DFT results

According to DFT (r2SCAN), Sc2ZrN2 (Immm) (remark: metallic, and in good metals electrons carry most of the heat) has an electronic thermal conductivity LσT at room temperature (Wiedemann–Franz) of 26 W/m-K, a ratio of bulk to shear moduli (K/G) of 1.50, a vl of 7.92 km s⁻¹, a transverse acoustic velocity of 4.71 km s⁻¹, a mean sound velocity vm of 5.21 km s⁻¹, a ΘD of 641 K and a κL,min of 1.6 W/m-K.
At the DFT (r2SCAN) level, rhombohedral chromium diboride (#166) (remark: metallic, and in good metals electrons carry most of the heat) shows a κe at room temperature (Wiedemann–Franz, PBEsol) of 66 W/m-K, a ratio of bulk to shear moduli (K/G) of 1.11, a vl of 10.8 km s⁻¹, a transverse acoustic velocity of 6.91 km s⁻¹, a mean sound velocity vm of 7.59 km s⁻¹, a ΘD of 1142 K and a κL,min of 3.5 W/m-K. As measured, CrB2 (P6/mmm) has a Debye temperature of 726 K.
According to DFT (r2SCAN), tetragonal SrAuZn2Ge (#107) (remark: metallic, and in good metals electrons carry most of the heat) has an electronic thermal conductivity LσT at room temperature (Wiedemann–Franz) of 51 W/m-K, a ratio of bulk to shear moduli (K/G) of 2.09, a vl of 3.88 km s⁻¹, a transverse acoustic velocity of 2.09 km s⁻¹, a mean sound velocity vm of 2.34 km s⁻¹, a ΘD of 254 K and a κL,min of 0.60 W/m-K.
At the DFT (r2SCAN) level, orthorhombic Ba2Ag2In (#71) (remark: metallic, and in good metals electrons carry most of the heat) shows an electronic thermal conductivity LσT at room temperature (Wiedemann–Franz) of 13 W/m-K, a ratio of bulk to shear moduli (K/G) of 2.41, a vl of 2.84 km s⁻¹, a transverse acoustic velocity of 1.47 km s⁻¹, a mean sound velocity vm of 1.64 km s⁻¹, a ΘD of 155 K and a κL,min of 0.32 W/m-K.
According to DFT (r2SCAN), cubic V3Mo5 (#229) (remark: metallic, and in good metals electrons carry most of the heat) has an electronic thermal conductivity LσT at room temperature (Wiedemann–Franz) of 140 W/m-K, a ratio of bulk to shear moduli (K/G) of 2.63, a vl of 6.48 km s⁻¹, a transverse acoustic velocity of 3.25 km s⁻¹, a mean sound velocity vm of 3.65 km s⁻¹, a ΘD of 444 K and a κL,min of 1.2 W/m-K.
At the DFT (r2SCAN) level, tetragonal Sc4RhPd3 (#123) (remark: metallic, and in good metals electrons carry most of the heat) shows an electronic thermal conductivity LσT at room temperature (Wiedemann–Franz) of 64 W/m-K, a ratio of bulk to shear moduli (K/G) of 3.36, a vl of 5.01 km s⁻¹, a transverse acoustic velocity of 2.31 km s⁻¹, a mean sound velocity vm of 2.60 km s⁻¹, a ΘD of 298 K and a κL,min of 0.79 W/m-K.
According to DFT (r2SCAN), tetragonal TaVRh6 (#123) (remark: metallic, and in good metals electrons carry most of the heat) has an electronic thermal conductivity LσT at room temperature (Wiedemann–Franz) of 71 W/m-K, a ratio of bulk to shear moduli (K/G) of 1.71, a vl of 6.32 km s⁻¹, a transverse acoustic velocity of 3.62 km s⁻¹, a mean sound velocity vm of 4.02 km s⁻¹, a ΘD of 498 K and a κL,min of 1.3 W/m-K.
At the DFT (r2SCAN) level, V4ZnC2P (P-6m2) (remark: metallic, and in good metals electrons carry most of the heat) shows an electronic thermal conductivity LσT at room temperature (Wiedemann–Franz) of 22 W/m-K, a ratio of bulk to shear moduli (K/G) of 1.42, a vl of 7.92 km s⁻¹, a transverse acoustic velocity of 4.77 km s⁻¹, a mean sound velocity vm of 5.28 km s⁻¹, a ΘD of 697 K and a κL,min of 1.9 W/m-K.
According to DFT (r2SCAN), tetragonal Sr2Ca2Mg (#139) (remark: metallic, and in good metals electrons carry most of the heat) has an electronic thermal conductivity LσT at room temperature (Wiedemann–Franz) of 33 W/m-K, a ratio of bulk to shear moduli (K/G) of 2.33, a vl of 3.53 km s⁻¹, a transverse acoustic velocity of 1.85 km s⁻¹, a mean sound velocity vm of 2.06 km s⁻¹, a ΘD of 175 K and a κL,min of 0.33 W/m-K.
At the r2SCAN+rVV10 level, orthorhombic SrPtSb2 (#63) (remark: metallic, and in good metals electrons carry most of the heat) shows a Wiedemann–Franz estimate of the electron thermal conductivity in r2SCAN at room temperature of 19 W/m-K, a ratio of bulk to shear moduli (K/G) of 3.01, a vl of 3.53 km s⁻¹, a transverse acoustic velocity of 1.69 km s⁻¹, a mean sound velocity vm of 1.90 km s⁻¹, a ΘD of 190 K and a κL,min of 0.43 W/m-K.
At the DFT (r2SCAN) level, NbPd3Zn2 (P4/mmm) (remark: metallic, and in good metals electrons carry most of the heat) shows an electronic thermal conductivity LσT at room temperature (Wiedemann–Franz) of 48 W/m-K, a ratio of bulk to shear moduli (K/G) of 2.57, a vl of 5.11 km s⁻¹, a transverse acoustic velocity of 2.59 km s⁻¹, a mean sound velocity vm of 2.90 km s⁻¹, a ΘD of 353 K and a κL,min of 0.96 W/m-K.
At the DFT (r2SCAN) level, tetragonal Pd4CuAl3 (#123) (remark: metallic, and in good metals electrons carry most of the heat) shows an electronic thermal conductivity LσT at room temperature (Wiedemann–Franz) of 96 W/m-K, a ratio of bulk to shear moduli (K/G) of 3.46, a vl of 5.28 km s⁻¹, a transverse acoustic velocity of 2.41 km s⁻¹, a mean sound velocity vm of 2.72 km s⁻¹, a ΘD of 336 K and a κL,min of 0.97 W/m-K.
According to DFT (r2SCAN), BaRh3Ga2 (P6/mmm) (remark: metallic, and in good metals electrons carry most of the heat) has an electronic thermal conductivity LσT at room temperature (Wiedemann–Franz) of 57 W/m-K, a ratio of bulk to shear moduli (K/G) of 2.05, a vl of 4.85 km s⁻¹, a transverse acoustic velocity of 2.64 km s⁻¹, a mean sound velocity vm of 2.94 km s⁻¹, a ΘD of 332 K and a κL,min of 0.81 W/m-K.
At the DFT (r2SCAN) level, tetragonal Hf2Nb2Zn (#139) (remark: metallic, and in good metals electrons carry most of the heat) shows an electronic thermal conductivity LσT at room temperature (Wiedemann–Franz) of 20 W/m-K, a ratio of bulk to shear moduli (K/G) of 2.65, a vl of 4.28 km s⁻¹, a transverse acoustic velocity of 2.14 km s⁻¹, a mean sound velocity vm of 2.41 km s⁻¹, a ΘD of 269 K and a κL,min of 0.67 W/m-K.
At the DFT (r2SCAN) level, orthorhombic LaNiAl2 (#63) (remark: metallic, and in good metals electrons carry most of the heat) shows an electronic thermal conductivity LσT at room temperature (Wiedemann–Franz) of 25 W/m-K, a ratio of bulk to shear moduli (K/G) of 1.79, a vl of 5.22 km s⁻¹, a transverse acoustic velocity of 2.95 km s⁻¹, a mean sound velocity vm of 3.28 km s⁻¹, a ΘD of 361 K and a κL,min of 0.84 W/m-K.
At the DFT (r2SCAN) level, Mg5PdAg4 (P4/mmm) (remark: metallic, and in good metals electrons carry most of the heat) shows an electronic thermal conductivity LσT at room temperature (Wiedemann–Franz) of 160 W/m-K, a ratio of bulk to shear moduli (K/G) of 2.43, a vl of 4.33 km s⁻¹, a transverse acoustic velocity of 2.23 km s⁻¹, a mean sound velocity vm of 2.50 km s⁻¹, a ΘD of 286 K and a κL,min of 0.72 W/m-K.
At the DFT (r2SCAN) level, tetragonal Pd2Ag2Al (#139) (remark: metallic, and in good metals electrons carry most of the heat) shows an electronic thermal conductivity LσT at room temperature (Wiedemann–Franz) of 190 W/m-K, a ratio of bulk to shear moduli (K/G) of 2.85, a vl of 4.50 km s⁻¹, a transverse acoustic velocity of 2.20 km s⁻¹, a mean sound velocity vm of 2.47 km s⁻¹, a ΘD of 295 K and a κL,min of 0.80 W/m-K.
According to DFT (r2SCAN), trigonal Hf3ZrC2S2 (#156) (remark: metallic, and in good metals electrons carry most of the heat) has an electronic thermal conductivity LσT at room temperature (Wiedemann–Franz) of 48 W/m-K, a ratio of bulk to shear moduli (K/G) of 1.40, a vl of 5.98 km s⁻¹, a transverse acoustic velocity of 3.62 km s⁻¹, a mean sound velocity vm of 4.00 km s⁻¹, a ΘD of 482 K and a κL,min of 1.2 W/m-K.
At the DFT (r2SCAN) level, cubic ZrV4W (#216) (remark: metallic, and in good metals electrons carry most of the heat) shows a κe at room temperature (Wiedemann–Franz, PBEsol) of 6.4 W/m-K, a ratio of bulk to shear moduli (K/G) of 6.90, a vl of 5.12 km s⁻¹, a transverse acoustic velocity of 1.78 km s⁻¹, a mean sound velocity vm of 2.03 km s⁻¹, a ΘD of 244 K and a κL,min of 0.79 W/m-K.
At the r2SCAN+rVV10 level, tetragonal Ni5SiTe2 (#139) (remark: metallic, and in good metals electrons carry most of the heat) shows a Wiedemann–Franz estimate of the electron thermal conductivity in r2SCAN at room temperature of 20 W/m-K, a ratio of bulk to shear moduli (K/G) of 1.35, a vl of 3.71 km s⁻¹, a transverse acoustic velocity of 2.26 km s⁻¹, a mean sound velocity vm of 2.50 km s⁻¹, a ΘD of 298 K and a κL,min of 0.74 W/m-K.
At the DFT (r2SCAN) level, rhombohedral ScSnO2 (#166) (remark: metallic, and in good metals electrons carry most of the heat) shows an electronic thermal conductivity LσT at room temperature (Wiedemann–Franz) of 62 W/m-K, a ratio of bulk to shear moduli (K/G) of 2.21, a vl of 6.13 km s⁻¹, a transverse acoustic velocity of 3.26 km s⁻¹, a mean sound velocity vm of 3.64 km s⁻¹, a ΘD of 440 K and a κL,min of 1.2 W/m-K.
At the DFT (r2SCAN) level, tetragonal Ti3ZnAl2 (#123) (remark: metallic, and in good metals electrons carry most of the heat) shows a κe at room temperature (Wiedemann–Franz, PBEsol) of 29 W/m-K, a ratio of bulk to shear moduli (K/G) of 1.55, a vl of 6.92 km s⁻¹, a transverse acoustic velocity of 4.08 km s⁻¹, a mean sound velocity vm of 4.52 km s⁻¹, a ΘD of 535 K and a κL,min of 1.3 W/m-K.
According to DFT (r2SCAN), hexagonal Ta2PtAl3 (#194) (remark: metallic, and in good metals electrons carry most of the heat) has an electronic thermal conductivity LσT at room temperature (Wiedemann–Franz) of 36 W/m-K, a ratio of bulk to shear moduli (K/G) of 1.60, a vl of 5.55 km s⁻¹, a transverse acoustic velocity of 3.24 km s⁻¹, a mean sound velocity vm of 3.59 km s⁻¹, a ΘD of 430 K and a κL,min of 1.1 W/m-K.
At the DFT (r2SCAN) level, tetragonal SrCu4P3 (#123) (remark: metallic, and in good metals electrons carry most of the heat) shows an electronic thermal conductivity LσT at room temperature (Wiedemann–Franz) of 36 W/m-K, a ratio of bulk to shear moduli (K/G) of 1.89, a vl of 5.51 km s⁻¹, a transverse acoustic velocity of 3.07 km s⁻¹, a mean sound velocity vm of 3.42 km s⁻¹, a ΘD of 409 K and a κL,min of 1.0 W/m-K.
At the DFT (r2SCAN) level, tetragonal SmCoIn5 (#123) (remark: metallic, and in good metals electrons carry most of the heat) shows an electronic thermal conductivity LσT at room temperature (Wiedemann–Franz) of 56 W/m-K, a ratio of bulk to shear moduli (K/G) of 1.79, a vl of 3.98 km s⁻¹, a transverse acoustic velocity of 2.25 km s⁻¹, a mean sound velocity vm of 2.51 km s⁻¹, a ΘD of 265 K and a κL,min of 0.60 W/m-K.
At the DFT (r2SCAN) level, tetragonal TiTa2Mo3 (#123) (remark: metallic, and in good metals electrons carry most of the heat) shows an electronic thermal conductivity LσT at room temperature (Wiedemann–Franz) of 51 W/m-K, a ratio of bulk to shear moduli (K/G) of 4.86, a vl of 4.83 km s⁻¹, a transverse acoustic velocity of 1.94 km s⁻¹, a mean sound velocity vm of 2.20 km s⁻¹, a ΘD of 258 K and a κL,min of 0.75 W/m-K.
According to DFT (r2SCAN), cubic CeRh3 (#221) (remark: metallic, and in good metals electrons carry most of the heat) has an electronic thermal conductivity LσT at room temperature (Wiedemann–Franz) of 55 W/m-K, a ratio of bulk to shear moduli (K/G) of 2.46, a vl of 5.02 km s⁻¹, a transverse acoustic velocity of 2.58 km s⁻¹, a mean sound velocity vm of 2.89 km s⁻¹, a ΘD of 339 K and a κL,min of 0.88 W/m-K.
At the DFT (r2SCAN) level, Rh2HfGa (I4/mmm) (remark: metallic, and in good metals electrons carry most of the heat) shows an electronic thermal conductivity LσT at room temperature (Wiedemann–Franz) of 47 W/m-K, a ratio of bulk to shear moduli (K/G) of 2.45, a vl of 5.08 km s⁻¹, a transverse acoustic velocity of 2.61 km s⁻¹, a mean sound velocity vm of 2.93 km s⁻¹, a ΘD of 351 K and a κL,min of 0.93 W/m-K.
At the DFT (r2SCAN) level, AlB2-type scandium diboride (remark: metallic, and in good metals electrons carry most of the heat) shows an electronic thermal conductivity LσT at room temperature (Wiedemann–Franz) of 84 W/m-K, a ratio of bulk to shear moduli (K/G) of 0.96, a vl of 11.3 km s⁻¹, a transverse acoustic velocity of 7.46 km s⁻¹, a mean sound velocity vm of 8.17 km s⁻¹, a ΘD of 1127 K and a κL,min of 3.1 W/m-K. In the lab, it shows a Debye temperature of 1020 K (AlB2 type).
At the DFT (r2SCAN) level, tetragonal Y2NiCu3Ga4 (#115) (remark: metallic, and in good metals electrons carry most of the heat) shows an electronic thermal conductivity LσT at room temperature (Wiedemann–Franz) of 35 W/m-K, a ratio of bulk to shear moduli (K/G) of 2.49, a vl of 4.85 km s⁻¹, a transverse acoustic velocity of 2.48 km s⁻¹, a mean sound velocity vm of 2.78 km s⁻¹, a ΘD of 325 K and a κL,min of 0.84 W/m-K.
At the DFT (r2SCAN) level, cubic Pd7Ga (#225) (remark: metallic, and in good metals electrons carry most of the heat) shows an electronic thermal conductivity LσT at room temperature (Wiedemann–Franz) of 32 W/m-K, a ratio of bulk to shear moduli (K/G) of 4.03, a vl of 4.61 km s⁻¹, a transverse acoustic velocity of 1.99 km s⁻¹, a mean sound velocity vm of 2.25 km s⁻¹, a ΘD of 273 K and a κL,min of 0.79 W/m-K.
At the DFT (r2SCAN) level, Ti3Cu2Al (P4/mmm) (remark: metallic, and in good metals electrons carry most of the heat) shows an electronic thermal conductivity LσT at room temperature (Wiedemann–Franz) of 22 W/m-K, a ratio of bulk to shear moduli (K/G) of 1.97, a vl of 6.22 km s⁻¹, a transverse acoustic velocity of 3.42 km s⁻¹, a mean sound velocity vm of 3.81 km s⁻¹, a ΘD of 462 K and a κL,min of 1.2 W/m-K.